| Compound | Symmetry | System | Theory | Result |
|---|---|---|---|---|
| Y$_3$CuO$_5$ | P2$_1$/m, monoclinic | - | r2SCAN | crystal density 5.35 g/cc; decomposition energy ΔE$_d$ (compound minus competing phases) 81 meV atom⁻¹; cohesive energy E$_c$ 6.62 eV per atom |
| Mn2RhIr | Cmmm | (021) surface | r2SCAN | electron work function 4.8 eV |
| Sr$_2$NiGa$_5$Si | Cmcm, orthorhombic | - | r2SCAN | atomic volume 20 Å³/atom |
| Mg$_4$ScPS$_4$ | Cm, monoclinic | - | r2SCAN | crystal density 2.76 g/cc; cohesive energy E$_c$ 4.21 eV per atom |
| BaMn2Ge4As3 | Amm2 | - | LDA, by a search for non-collinear orders | M$_{tot}$ (noncollinear) 0.00 μB per formula unit |
| Hf2Mn3Al | R-3m | - | r2SCAN | maximum atomic magnetic moment μ$_{max}$ 3.24 μB; saturation magnetization 0.00 T; spin polarization ratio at the Fermi energy (absolute value) 0.00 %; min(E$_{non}$-FM) − E$_{FM}$ -84 meV per magnetic atom |
| Ag$_3$NiNbO$_5$ | P2$_1$, monoclinic | - | r2SCAN+U | formation energy -1.4 eV per atom |
| MnCoAl$_2$ | P4/mmm, tetragonal | - | r2SCAN | crystal density 5.59 g/cc; decomposition energy ΔE$_d$ (compound minus competing phases) 15 meV atom⁻¹; density of states at the Fermi level 0.34 per eV per atom |